At the r2SCAN+rVV10 level, the reaction O-H* + O-AlMe(OiPr)* → (O)2Al(OiPr)* + CH4 (later ligand exchange; following O-H* + AlMe2(OiPr) → O-AlMe(OiPr)* + CH4; the grafted Al is bonded to one O and one OH of the surface) on hydroxylated hexagonal La2O3(0001), with 10.0 OH per nm² (1.20 nm² cell) (remark: may be largely strain) shows a zero-point vibrational energy (ZPVE) correction to the reaction energy for forming the separated products of -0.04 eV.
At the ωB97M-V//r2SCAN+rVV10 level, XeF2 adsorbed on bare bixbyite Y2O3(111) (coverage 0.52 per nm², intact) (remark: not checked against measurements; at best metastable, as a reacted form is lower in r2SCAN+rVV10) shows an adsorption energy, negative when adsorption is favourable of -0.48 eV.
At the PBEsol on HSE06 geometries level, Pt on Zr's site in monoclinic ZrO2 in P21/c (charge +1, spin 1/2, about C1 symmetry, nucleus: Zr with 7 O at 2.04 to 2.34 Å, 2.34 Å from the atom with the most spin) shows a Voronoi atomic spin population ρ of -0.005 electrons.
According to r2SCAN+rVV10, the reaction Cl(g) → Cl(surface) on palladium (111) surface, bare before adsorption, with 15.3 × 10¹⁴ Cl atoms/cm² adsorbed (0.79 nm² cell) (remark: this method missed its lab check; a rebuilt layer, which a real surface needn't reach; its electronic state is in doubt; r2SCAN+rVV10's magnetism here may be an artefact) has an average reaction energy from zero to this coverage of -2.59 eV.